DFT results

rev-vdW-DF2//r²SCAN+rVV10 run on thiophene adsorbed on amorphous HfO2 with 6.7 OH per nm², adsorbed as the whole molecule, 0.84 per square nanometre (remark: not checked against measurements; one small patch, and a learned potential made the glass) finished: adsorption energy (negative if bound) = -0.63 eV
r²SCAN+rVV10 run on SiMe3(OH) adsorbed on hydroxylated α-Al2O3(0001), with 15.3 bridging OH per nm², coverage 0.73 per nm², intact (remark: not checked against measurements) finished: adsorption energy (negative if bound) = -0.94 eV
RPBE-D3//r²SCAN+rVV10 run on atomic H adsorbed on bare anatase TiO2(101), θ = 0.86 nm⁻² (remark: not checked against measurements; a self-trapped state could be lower; the gap nearly closes, so it's sensitive to the cell and method) finished: adsorption energy (negative if bound) = -2.28 eV, adsorption energy (against half a free H2 molecule) = 0.01 eV
HSE06-D3//r²SCAN+rVV10 run on SiMe3F adsorbed on Si(100)-(2×1), with one H on each dimer atom, coverage 0.85 per nm², intact (remark: not checked against measurements) finished: adsorption energy (negative if bound) = -0.43 eV
RPBE//rev-vdW-DF2 run on adsorbed SiH4 on Ru(0001) with preadsorbed Si at 11.8 atoms/nm², supercell area of 1.02 nm² (remark: the same calculation in rev-vdW-DF2 missed its lab check on clean surfaces; an adsorbed state may be short-lived; the layer has a lower arrangement that the search missed) finished: adsorption energy (negative if bound) = 0.13 eV
r²SCAN+rVV10//rev-vdW-DF2 run on SiF3I adsorbed on the Ni/Si-terminated NiSi(111) surface (remark: the same calculation in rev-vdW-DF2 missed its lab check) finished: adsorption energy (negative if bound) = -0.44 eV, formation energy (against HF(g), SiH4(g), HI(g) and H2(g)) = -5.17 eV
HSE06-D3//r²SCAN+rVV10 run on H2S/Ge(111):H, with each top-layer Ge bonded to a single H, adsorbed as the whole molecule, 0.80 per square nanometre (remark: not checked against measurements) finished: adsorption energy (negative if bound) = -0.19 eV
ωB97M-V//r²SCAN+rVV10 run on C2H6/β-Si3N4(0001) adsorption system with site densities of 6.0 per nm² for NH2 and 6.0 per nm² for NH, adsorbed as the whole molecule, 0.67 per square nanometre (remark: not checked against measurements) finished: adsorption energy (negative if bound) = -0.24 eV
HSE06-D3//r²SCAN+rVV10 run on SiH3(NMe2) adsorbed on Si0.5Ge0.5(100)-(2×1), with one H on each dimer atom, adsorbed as the whole molecule, 0.82 per square nanometre (remark: not checked against measurements; one random arrangement of the alloy) finished: adsorption energy (negative if bound) = -0.50 eV
r²SCAN+rVV10 run on ZrCl4 on trimethylsilylated α-cristobalite SiO2(101) (2.4 OSiMe3 and 2.4 OH per nm²), adsorbed as the whole molecule, 0.61 per square nanometre (remark: not checked against measurements; distant slab atoms move, so it may depend on the cell's size; one of several forms of this termination) finished: adsorption energy (negative if bound) = -0.99 eV
r²SCAN+rVV10//rev-vdW-DF2 run on MoOI2 adsorbed on the Mo (111) facet (remark: the same calculation in rev-vdW-DF2 missed its lab check; a bond is so stretched that an adsorbate may be little more than its pieces) finished: adsorption energy (negative if bound) = -7.73 eV, formation energy (against Mo(s), HI(g), H2O(g) and H2(g)) = -6.93 eV
r²SCAN+rVV10//rev-vdW-DF2 run on Al(N(CH3)2)2(EtCp) adsorbed on Al/Ir-terminated IrAl(110) (remark: the same calculation in rev-vdW-DF2 missed its lab check) finished: adsorption energy (negative if bound) = -4.18 eV, formation energy (against Al(s), CH4(g), NH3(g) and H2(g)) = 7.52 eV
r²SCAN+rVV10//rev-vdW-DF2 run on CH3C(CH2)OH adsorbed on Ru/Si-terminated CsCl-type RuSi(110) (remark: the same calculation in rev-vdW-DF2 missed its lab check) finished: adsorption energy (negative if bound) = -1.04 eV, formation energy (against CH4(g), H2O(g) and H2(g)) = 2.69 eV
rev-vdW-DF2 run on C2H4 adsorbed on Rh(111) precovered with 6.0 CH3C per nm², 1.01 nm² cell (remark: this method missed its lab check on clean surfaces) finished: adsorption energy (negative if bound) = -0.92 eV, change in adsorption energy from the clean surface (positive if weaker) = 0.34 eV
r²SCAN+rVV10 run on AsH3/CoSi2(111) adsorption system, bare substrate with Si-Co-Si trilayer termination, adsorbed as the whole molecule, 0.91 per square nanometre (remark: not checked against measurements) finished: adsorption energy (negative if bound) = -1.28 eV
r²SCAN+rVV10//rev-vdW-DF2 run on ZrBr4 adsorbed on Si-terminated ZrSi2(021) (axes c < a < b) (remark: the same calculation in rev-vdW-DF2 missed its lab check) finished: adsorption energy (negative if bound) = -1.73 eV, formation energy (against Zr(s), HBr(g) and H2(g)) = -7.65 eV
rev-vdW-DF2//r²SCAN+rVV10 run on WOCl4-adsorbed hydroxylated m-ZrO2 (-111) surface, 4.5 bridging OH groups/nm², adsorbed as the whole molecule, 0.75 per square nanometre (remark: not checked against measurements; a bond of the surface opens) finished: adsorption energy (negative if bound) = -2.15 eV
optB88-vdW//rev-vdW-DF2 run on Si2Cl6 on Si-terminated HfSi(210) (b < c < a setting) (remark: the same calculation in rev-vdW-DF2 missed its lab check; a pose with a barely broken bond is lower; some starts fell apart, so it may be short-lived) finished: adsorption energy (negative if bound) = -1.66 eV, formation energy (against HCl(g), SiH4(g) and H2(g)) = -6.57 eV
rev-vdW-DF2//r²SCAN+rVV10 run on aniline adsorbed on hydroxylated wurtzite ZnO(10-10), with 3.0 terminal OH, 3.0 bridging OH and 3.0 H2O per nm², coverage 0.75 per nm², intact (remark: not checked against measurements) finished: adsorption energy (negative if bound) = -0.76 eV
vdW-DF2 run on 1,3-dimethylimidazol-2-ylidene adsorbed on bare TiN(100), adsorbed as the whole molecule, 0.86 per square nanometre (remark: the same calculation in r2SCAN+rVV10 missed its lab check) finished: adsorption energy (negative if bound) = -1.19 eV
RPBE-D3//r²SCAN+rVV10 run on W(CO)6 adsorbed on single-layer MoS2 without a substrate, adsorbed as the whole molecule, 0.72 per square nanometre (remark: not checked against measurements) finished: adsorption energy (negative if bound) = -0.43 eV
vdW-DF2 run on H3SiNMe2 adsorbed on the clean W(110) surface, adsorbed as the whole molecule, 0.88 per square nanometre (remark: the same calculation in r2SCAN+rVV10 missed its lab check) finished: adsorption energy (negative if bound) = -1.93 eV
rev-vdW-DF2 run on C2H2 adsorbed on the clean C54 TiSi2(001) surface, adsorbed as the whole molecule, 0.64 per square nanometre (remark: not checked against measurements; the thin slab distorts; the surface is metastable, as it has a lower form) finished: adsorption energy (negative if bound) = -3.03 eV